{"formula": "CH3OH adsorbed on Mo(110) with an O precoverage of 6.2 nm⁻²", "case": "slab cell with a surface area of 1.12 nm²", "xc": "r²SCAN+rVV10//rev-vdW-DF2", "remark": "the same calculation in rev-vdW-DF2 missed its lab check on clean surfaces", "surface binding energy of the adsorbate, Eb (negative if bound) [eV]": -1.04, "E_ads − E_ads(clean surface), positive if weaker [eV]": -0.07}